Simulation summary

crystal  case  functional  remark  H binding energy at fixed charge state q = 0 (free-atom reference, positive = bound) [eV]  H binding energy at fixed charge state q = -1 (free-atom reference, positive = bound) [eV]  hydrogen binding energy referenced to the isolated atom (εF = E_VBM of 4H-SiC, positive if favorable) [eV]  energy cost of removing the bound H as a free atom with EF at mid-gap of 4H-SiC [eV]  binding energy with respect to free atomic hydrogen for a Fermi level at the 4H-SiC conduction-band edge (positive means favourable) [eV]
Al on Si's site with added H near the interface of nitrided SiO2 on the polar faces of 4H-SiC  interface 1 of nitrided SiO2 on Si-face 4H-SiC (0001), 5.8 Å into the 4H-SiC  hybrid DFT (HSE06)  one site in one model; not checked against measurements  2.20  -0.68  2.30  1.25  0.62